DFT results

MoO(SO4) (space group P21/m), temperature: 100 / HSE06 / share of the heat-carrying phonons' scattering that is by four-phonon collisions at 100 K by the Boltzmann equation in HSE06 33.6 % / free path beyond which half of the heat is carried at 100 K by the Boltzmann equation in HSE06 98.5 nm